DFT results

| Crystal | Space group | Method | Real part of the relative permittivity at 633 nm | Optical dielectric constant (imaginary part, 633 nm) |
|---|---|---|---|---|
| AuGe4Te5 | #139 | r2SCAN+rVV10 | -33 | 35 |
| SrPdSn2 | #63 | DFT (r2SCAN) | 3.3 | 14 |
| La2IrAgZn | #11 | DFT (r2SCAN) | -2.2 | 16 |
| Au7In2Bi | #65 | DFT (r2SCAN) | -15 | 19 |
| Sr2ZnAl4Si3 | #115 | DFT (r2SCAN) | 5.0 | 23 |
| Mg3Ag7Ga2 | #139 | DFT (r2SCAN) | -17 | 15 |
| MnCo5 | P-62m | DFT (r2SCAN) | -8.7 | 29 |
| WAlGe | #22 | DFT (r2SCAN) | 17 | 24 |